Calculated properties

ordered BeSnP$_{1.5}$As$_{0.5}$ in No. 5, Si-for-Sn substitution (Si$_{Sn}$), 1 in 12 by DFT-HSE06 -> calculated largest eigenvalue gap in the neighborhood of the Fermi level 1.519 eV, calculated energy of the lowest unoccupied state relative to the highest occupied state 1.519 eV
ScZr2Al3 in Imma by rev-vdW-DF2 -> density of states N(E) averaged over approximately E$_F$ ± 0.4 eV 0.768 states/eV per atom